First-principles data

According to r2SCAN+rVV10, an M-phase (P21/c) Hf0.5Zr0.5O2 (001) film with 8 layers of metal ions and vacuum on both sides (Hf and Zr on alternating planes, each surface covered with 2 H2O per 27 Å² cell) (remark: not checked against measurements) has a σ_surf along the 5.11 Å cell vector (tension-positive convention) of 0.05 N/m, a surface stress in the in-plane direction orthogonal to the 5.11 Å edge of the surface cell (positive values tensile) of 1.29 N/m and a shear surface stress along the 5.11 Å cell edge (absolute value) of 0.58 N/m.